First-principles data

Ni in place of Al at the Σ = 9 (221) symmetric tilt grain boundary (tilt axis [1-10]) in CsCl-type NiAl, on an Al site 0.2 Å from the boundary plane, one antisite atom per 0.74 nm² by r2SCAN (remark: not checked against measurements) -> segregation energy from a substitutional site in bulk NiAl (negative if bound) -0.28 eV